First-principles data

Q: What does r2SCAN give for NaCdAs(001) surface in Pnma (film 16.0 angstroms in thickness)?
A: The mean NN distance is 2.784 Å, the vertical distance between the film's topmost and bottommost nuclei is 14.95 Å and the min. internuclear distance is 2.611 Å.

Task: estimate the r2SCAN result for Pt<sub>2</sub>NiAg(11-20) surface in R-3m (film 6.8 angstroms in thickness).
Answer: mean NN distance 2.590 Å, vertical distance between the film's topmost and bottommost nuclei 5.810 Å and min. internuclear distance 2.488 Å

Task: estimate the r2SCAN result for Y<sub>4</sub>ZnGa<sub>3</sub>(010) surface in Imm2 (film 10.7 angstroms in thickness).
Answer: mean NN distance 2.803 Å, vertical distance between the film's topmost and bottommost nuclei 8.520 Å and min. internuclear distance 2.592 Å

Q: What does HSE06 give for AlTiTaO<sub>6</sub>(100) surface in P4<sub>2</sub>nm (film 6.9 angstroms in thickness)?
A: The mean NN distance is 1.851 Å, the vertical distance between the film's topmost and bottommost nuclei is 6.617 Å and the min. internuclear distance is 1.736 Å.

Task: estimate the PBEsol result for CrAs<sub>2</sub>(100) surface in C2/m (film 11.5 angstroms in thickness) (remark: doubtful).
Answer: mean NN distance 2.450 Å, vertical distance between the film's topmost and bottommost nuclei 9.950 Å and min. internuclear distance 2.392 Å

Task: estimate the HSE06 result for In<sub>3</sub>AsSSe<sub>2</sub>(100) surface in Pmn2<sub>1</sub> (film 8.2 angstroms in thickness).
Answer: mean NN distance 2.512 Å, vertical distance between the film's topmost and bottommost nuclei 8.226 Å and min. internuclear distance 2.402 Å

Q: What does PBEsol give for CoAl(001) surface in P2<sub>1</sub>3 (film 9.1 angstroms in thickness)?
A: The mean NN distance is 2.360 Å, the vertical distance between the film's topmost and bottommost nuclei is 7.668 Å and the min. internuclear distance is 2.312 Å.

Q: What does r2SCAN give for CaRhSb<sub>2</sub>(101) surface in P4/nmm (film 7.9 angstroms in thickness)?
A: The mean NN distance is 2.771 Å, the vertical distance between the film's topmost and bottommost nuclei is 7.213 Å and the min. internuclear distance is 2.515 Å.

Task: estimate the PBEsol result for Nb<sub>8</sub>Fe(001) surface in Fmmm (film 6.8 angstroms in thickness).
Answer: mean NN distance 2.693 Å, vertical distance between the film's topmost and bottommost nuclei 4.460 Å and min. internuclear distance 2.679 Å

Q: What does r2SCAN give for L21 YCu<sub>2</sub>In(110) surface (film 6.9 angstroms in thickness)?
A: The mean NN distance is 2.770 Å, the vertical distance between the film's topmost and bottommost nuclei is 4.848 Å and the min. internuclear distance is 2.756 Å.

Task: estimate the PBEsol result for a (101)-oriented slab of Y<sub>3</sub>Rh<sub>2</sub>Sn (around 10 Å in thickness, indices relative to the ordered structure's axes, outermost Rh exchanged for Pt).
Answer: mean NN distance 2.866 Å, out-of-plane distance between the outermost atoms 8.353 Å and substituent–host NN distance in the slab 2.767 Å

Q: What does r2SCAN give for Ti<sub>2</sub>VC<sub>3</sub>(100) surface in I4/mmm (film 9.0 angstroms in thickness)?
A: The mean NN distance is 2.050 Å, the vertical distance between the film's topmost and bottommost nuclei is 7.569 Å and the min. internuclear distance is 1.954 Å.

Task: estimate the PBEsol result for a (100)-oriented slab of Co<sub>3</sub>PtNi<sub>2</sub> (around 11 Å in thickness, indices relative to the ordered structure's axes, outermost Ni exchanged for Fe).
Answer: mean NN distance 2.410 Å, out-of-plane distance between the outermost atoms 9.848 Å and substituent–host NN distance in the slab 2.342 Å

Q: What does PBEsol give for Sr<sub>4</sub>CaZn(101) surface in P4/mmm (film 11.5 angstroms in thickness)?
A: The mean NN distance is 3.520 Å, the vertical distance between the film's topmost and bottommost nuclei is 10.24 Å and the min. internuclear distance is 3.116 Å.

Q: What does PBEsol give for MnCo<sub>2</sub>(001) surface in Cmcm (film 9.7 angstroms in thickness) (remark: doubtful)?
A: The mean NN distance is 2.375 Å, the vertical distance between the film's topmost and bottommost nuclei is 7.803 Å and the min. internuclear distance is 2.357 Å.

Task: estimate the r2SCAN result for CuSn<sub>4</sub>(100) surface in P4/nbm (film 9.4 angstroms in thickness).
Answer: mean NN distance 2.666 Å, vertical distance between the film's topmost and bottommost nuclei 8.611 Å and min. internuclear distance 2.646 Å